PET-OMAD-S (machine-learned potential) gives Ta2VNb3C6 in C2/m a formation energy per atom of -0.6 eV per atom. MACE-MPA-0 (machine-learned potential) gives a two-dimensional structure of Mo3SeS2Te3 a formation energy per atom of -0.5 eV per atom. rev-vdW-DF2 gives a sheet of MoReSe4 in Cm (1 layer) (remark: doubtful: it includes the strain energy of another functional's geometry) a formation energy per atom of -0.3 eV per atom. r²SCAN predicts that Mg2CdZn3O6 in P3m1 has a formation energy per atom of -1.9 eV per atom. DFT-LDA predicts that a sheet of BiSbSeTe2 in R3m (1 layer) has a formation energy per atom of -0.1 eV per atom. r²SCAN gives MgCdZn6O8 in Pm a formation energy per atom of -1.7 eV per atom. MACE-MPA-0 (machine-learned potential) predicts that Mg2Hf2ZrTiO10 in Cm has a formation energy per atom of -3.4 eV per atom. r²SCAN predicts that In6P4SbAs in C2 (remark: doubtful: it includes the strain energy of another functional's geometry) has a formation energy per atom of -0.3 eV per atom. Measurements on BaAl4 (I4/mmm) find a formation enthalpy of -28 kcal/mol (298 K). PET-OMAD-S (machine-learned potential) gives BaAl4 in I4/mmm a formation energy per atom of -0.2 eV per atom. GGA-PBEsol gives LaPd2Sb2 in P4/nmm a formation energy per atom of -0.9 eV per atom. GGA-PBE predicts that ordered Au5Sb0.5As0.5 in R32 (remark: doubtful: it includes the strain energy of another functional's geometry) has a formation energy per atom of 0.1 eV per atom. r²SCAN gives VSnS3Se in P21/m (remark: doubtful: it includes the strain energy of another functional's geometry) a formation energy per atom of -0.6 eV per atom.